Calculated properties

BeAg2SnTe4 (Ama2) by DFT-r2SCAN → formation energy -0.19 eV/atom
Mg2Nb2O7 (C2/m) by TPSS (remark: doubtful: it includes the strain energy of another functional's geometry) → formation energy -2.59 eV/atom
Mg2CuAu3Zn10 (Cm) by DFT-HSE06 (remark: doubtful: it includes the strain energy of another functional's geometry) → formation energy -0.17 eV/atom
Li2Ga2SiS6 (Cc) by DFT-HSE06 → formation energy -1.03 eV/atom
TiMnCo4Pb2 (P4/nmm) by SevenNet-0 (machine-learned potential) → formation energy 0.09 eV/atom
InAlTeS2 (Cm) by PET-OMat-S+D3(BJ) (machine-learned potential) → formation energy -0.66 eV/atom
GaAl4As2Sb3 (I-4m2) by r2SCAN+D4 → formation energy -0.31 eV/atom
ZrIr (Pmma) by DFT-r2SCAN → formation energy -0.93 eV/atom
Y2Pt4PbGa (P-3m1) by DFT-r2SCAN → formation energy -0.99 eV/atom
ScLuZr6 (P-6m2) by BEEF-vdW → formation energy 0.00 eV/atom
ordered Zn0.25Cd0.75Te (Pm-3m) by rMS-RPBEl → formation energy -0.20 eV/atom
Zr4NiPd3Bi4 (Fmm2) by r2SCAN+rVV10 → formation energy -0.46 eV/atom
YLu2Cu3 (P4/mmm) by DFT-r2SCAN → formation energy -0.27 eV/atom
Zr2Nb2Cr6CoNi (P2/m) by DFT-PBEsol → formation energy -0.07 eV/atom
Fe7Ir3PdNi3 (P4mm) by PET-OMat-S (machine-learned potential) → formation energy -0.03 eV/atom
Sr2ScNbO6 (Fm-3m) by SevenNet-l3i5 (machine-learned potential) → formation energy -3.06 eV/atom
NaBaHgBi (F-43m) by DFT-HSE06 → formation energy -0.71 eV/atom
TaAsS (P4/nmm) by DFT-HSE06 (remark: doubtful: it includes the strain energy of another functional's geometry) → formation energy -0.29 eV/atom
VSi4C5 (R3m) by LAK (remark: doubtful: it includes the strain energy of another functional's geometry) → formation energy -0.16 eV/atom
BaSr2Ag4 (Immm) by DFT-HSE06 → formation energy -0.27 eV/atom
Zn2Hg2SSe3 (R3m) by DFT-PBEsol → formation energy -0.42 eV/atom
In3RbNa2BiAs (P3m1) by DFT-r2SCAN → formation energy -0.22 eV/atom
Ag5SbO4S (P4/nmm) by DFT-r2SCAN (remark: doubtful: two programs disagree under PBEsol) → formation energy -0.53 eV/atom
A15 V3Pd by optB86b-vdW (remark: doubtful: it includes the strain energy of another functional's geometry) → formation energy -0.14 eV/atom